DFT results

* Fe-Co-Pd compound Fe3Co2Pd in P4/mmm, (110) surface, 3.8 Å thick film: PBEsol magnetic moment 2.13 μB per atom
* iridium indium selenide (Ir4InSe8) in I-4m2, neutral In self-interstitial, periodic cell with 26 atoms: r2SCAN density of states within about 0.4 eV of the Fermi level 0.146 states/eV per atom
* Sc10Sb3As3 in P-62m, neutral Sc antisite on the As site, 32-atom cell, μi = μi(pure element): HSE06 (remark: doubtful: it includes the strain energy of another functional's geometry) formation energy 4.03 eV
* Ta-Mo-Fe compound TaMoFe4 in P-3m1, (10-10) surface, 12.1 Å thick film: PBEsol (remark: doubtful) work function 4.42 eV
* VOF2 in Imm2, sheet, 3 layers: BEEF-vdW electron affinity 6.13 eV
* PtNi3Si2 in P4mm, Al substituting for Si (next to 5 Ni and 4 Pt), 1 in 8: OFR2 (remark: doubtful: it includes the strain energy of another functional's geometry) substitution energy -0.12 eV
* calcium iridium silicide (CaIr4Si2) in P42/mnm, neutral Ir-site vacancy, 28-atom cell, μi = μi(pure element): OFR2 (remark: doubtful: it includes the strain energy of another functional's geometry) formation energy 1.80 eV
* strontium iron oxide (Sr4Fe4O11) in Cmmm, Se atom occupying an O lattice site (site 2 of 3), 1/22 substitution: mBEEF (remark: not the ground state) density of states within about 0.4 eV of the Fermi level 0.201 states/eV per atom, spin polarisation near the Fermi level -46.35 %, net spin moment of the cell 34.81 μB, largest spin moment on one atom 3.930 μB
* In8N3As5 in I-4m2: vdW-DF3-opt1 density of states within about 0.4 eV of the Fermi level 0.240 states/eV per atom
* barium strontium aluminum oxide (BaSrAl4O8) in P1: HSE06 calculated band gap 5.86 eV
* Mg2SiO4 in P-3m1, Fe atom occupying a Si lattice site, 1/6 substitution: r2SCAN substitution energy 6.15 eV
* MgSnPAs in Cc, (010) surface, 12.7 Å film: r2SCAN electron affinity 4.29 eV
* hafnium zirconium niobium nitride (Hf2ZrNbN4) in I-4m2, (100) surface, 6.7 Å thick film: HSEsol density of states within about 0.2 eV of the Fermi level 0.289 states/eV per atom
* TlO4Br (001) in Pnma, 3.8 Å thick film: LDA electron affinity 4.62 eV
* La6C2BiSb in Fm-3m: SOGGA density of states within about 0.4 eV of the Fermi level 0.716 states/eV per atom, shear modulus (Hill average) 41.76 GPa, Young's modulus (Hill average) 104.1 GPa, energy of mixing from La3CSb and La3CBi in the Pm-3m structure 0.826 meV/atom, Poisson's ratio (Hill average) 0.247, longitudinal speed of sound in a polycrystal 4.102 km/s
* SiC in Amm2, neutral Si antisite on the C site (next to 1 C), 48-atom host supercell, C-rich regime: PBEsol (remark: doubtful: the cell isn't fully relaxed) formation energy 0.54 eV
* tin oxide (SnO2) in Pnma, (001) surface, 5.6 Å thick film: HSE06 calculated band gap 2.94 eV; vs experiment: bulk SnO2 (P42/mnm): band gap = 3.6 eV (bulk)
* ThOPo in P4/nmm, two-dimensional (2D) nanosheet, N = 2 layers: r2SCAN+D3(BJ) mean distance to the nearest neighbour 2.726 Å, height between the outermost atoms 15.24 Å, mean spacing of the layers 9.125 Å
* Rh-Ga compound Rh3Ga in Pmmn, (100) surface, 8.7 Å thick film: r2SCAN density of states within about 0.2 eV of the Fermi level 1.044 states/eV per atom
* CaB2C2 (100) in I4/mcm, 5.3 Å thick film: HSE12 electron affinity 2.33 eV
* Ni-Au-In compound Ni3Au2In2 in R-3m, (0001) surface, 6.7 Å thick film: WC work function 4.46 eV
* NdPdPb2 in Cmcm: PBEsol volume 26.4 Å³ per atom
* beryllium copper bromide (BeCu2Br4) in I-42m, Te atom occupying a Br lattice site, 1/20 substitution: HSE06 calculated widest gap near the Fermi level 2.205 eV, calculated gap between filled and empty levels 1.116 eV, net spin moment of the cell 1 μB, largest spin moment on one atom 0.294 μB
* silver palladium fluoride (Ag2PdF4) in P21/c, (010) surface, 4.4 Å thick film: r2SCAN electron affinity 5.06 eV
* KH3Cu2P2O8F2 in C2/m, neutral F self-interstitial, periodic cell with 36 atoms: PBEsol net spin moment of the cell 3 μB, largest spin moment on one atom 0.582 μB
* 4H-SnS2, Li atom occupying a Sn lattice site, 1/8 substitution: rVV10 (remark: doubtful: the moment doesn't fit the electron count, so bands are partly filled on this k-mesh) net spin moment of the cell 2.375 μB, largest spin moment on one atom 0.314 μB
* yttrium silicide (Y3Si) in Pnma: mBEEF calculated band gap 0.00 eV
* TaSn4Se10 in P-3m1, neutral Se vacancy (site 4 of 5), 45-atom cell: HSE06+D3(BJ) (remark: doubtful: the cells may differ in a second way, such as a distortion that only some of them made, so their differences needn't come from the stated change) density of states within about 0.4 eV of the Fermi level 0.056 states/eV per atom
* Mo2Se3S in P-1: LDA calculated band gap 0.00 eV
* yttrium ruthenium germanide (Y3Ru2Ge4) in C2/m: HSE06 density of states within about 0.2 eV of the Fermi level 0.382 states/eV per atom
* Ti-Ni compound Ti3Ni4 in R-3, Li atom occupying a Ti lattice site, 1/12 substitution: r2SCAN lattice constant a 11.13 Å, lattice constant c 5.008 Å, mean distance from the doped site to its 10 nearest neighbours 2.602 Å, change in volume per atom -1.086 %
* Y-Sc-Pt compound YScPt in P31m, Zr atom occupying an Y lattice site, 1/9 substitution: PBEsol substitution energy 0.52 eV